First-principles data

Crystal; System; Theory; Remark; Bond dissociation energy at 0 K [eV]
Si2HCl5 → SiHCl2SiCl2 + Cl (gas phase); parent molecule: pentachlorodisilane; ωB97M-V//ωB97X-D3(BJ); not checked against measurements; 4.64
gas-phase dissociation nPrOH → CH2CH2OH + CH3; parent molecule: 1-propanol; PBE0-D3(BJ)//ωB97X-D3(BJ); not checked against measurements; 3.69
gas-phase dissociation SbH2(OiPr) → SbH2 + OiPr; -; ωB97M-V//ωB97X-D3(BJ); not checked against measurements; 2.72
gas-phase dissociation GeMe3F → GeMe2F + CH3; -; r2SCAN-D4//ωB97X-D3(BJ); not checked against measurements; 3.20
gas-phase dissociation Ge(OH)(dmamp) → Ge(OH) + dmamp; dmamp: 1-dimethylamino-2-methyl-2-propoxo; ωB97M-V//ωB97X-D3(BJ); not checked against measurements; 4.49
SbS2 → SbS + S (gas phase); -; r2SCAN-D4//ωB97X-D3(BJ); not checked against measurements; 2.71
gas-phase dissociation WEtF5 → WF5 + C2H5; -; B2GP-PLYP-D3(BJ)//ωB97X-D3(BJ); not checked against measurements; 1.98
gas-phase dissociation SnMe2(tBu) → SnMe2 + tBu; -; r2SCAN-D4//ωB97X-D3(BJ); not checked against measurements; 1.17
gas-phase dissociation SiCl4(PMe3) → SiCl4 + PMe3; -; ωB97M-V//ωB97X-D3(BJ); not checked against measurements; 0.14
the gas-phase dissociation Zr(NMe2)2(OH)2 → Zr(NMe2)(OH)2 + NMe2; -; PBE0-D3(BJ)//ωB97X-D3(BJ); not checked against measurements; 3.53
the gas-phase dissociation SiMe3(SH) → SiMe3 + SH; -; CCSD(T)//ωB97X-D3(BJ); not checked against measurements; 4.04
RuClBr2 → RuBr2 + Cl (gas phase); -; B2GP-PLYP-D3(BJ)//ωB97X-D3(BJ); not checked against measurements; 2.57
gas-phase dissociation BCl3(SMe2) → BCl2(SMe2) + Cl; -; CCSD(T)//ωB97X-D3(BJ); not checked against measurements; 4.76
the gas-phase dissociation TiOI2 → TiI2 + O; -; PBE0-D3(BJ)//ωB97X-D3(BJ); not checked against measurements; 6.23
Ru(CO)4(N2) → Ru(CO)4 + N2 (gas phase); -; r2SCAN-D4//ωB97X-D3(BJ); not checked against measurements; 0.44
gas-phase dissociation TaMe2 → TaMe + CH3; -; CCSD(T)//ωB97X-D3(BJ); "not checked against measurements; spin-contaminated"; 2.96
gas-phase dissociation MoO2Cl(NEtMe) → MoOCl(NEtMe) + O; -; r2SCAN-D4//ωB97X-D3(BJ); "not checked against measurements; a ground state's spin is unsure"; 6.80
the gas-phase dissociation ZnH(NHtBu) → ZnH + NHtBu; -; B2GP-PLYP-D3(BJ)//ωB97X-D3(BJ); not checked against measurements; 3.40
the gas-phase dissociation SiCl3(NEt2) → SiCl2(NEt2) + Cl; -; ωB97M-V//ωB97X-D3(BJ); not checked against measurements; 4.83
the gas-phase dissociation Ru(tBu-dad) → Ru + tBu-dad; tBu-dad: 1,4-di-tert-butyl-1,4-diazabutadiene; ωB97M-V//ωB97X-D3(BJ); "not checked against measurements; a ground state's spin is unsure; an atom's spin-orbit lowering may be too small"; 2.30
the gas-phase dissociation ZnEt(NHMe) → Zn(NHMe) + C2H5; -; ωB97M-V//ωB97X-D3(BJ); not checked against measurements; 2.99
gas-phase dissociation SiCl3(acac) → SiCl2(acac) + Cl; acac: acetylacetonato; PBE0-D3(BJ)//ωB97X-D3(BJ); not checked against measurements; 2.84
the gas-phase dissociation AlEtCl2 → AlEtCl + Cl; -; B2GP-PLYP-D3(BJ)//ωB97X-D3(BJ); not checked against measurements; 5.04
gas-phase dissociation ZnMe(OMe) → ZnMe + OCH3; -; CCSD(T)//ωB97X-D3(BJ); not checked against measurements; 3.90